DFT results

Ni6BSi2 (P-62m) by PET-OMat-S (machine-learned potential) → heat of formation -0.5 eV/atom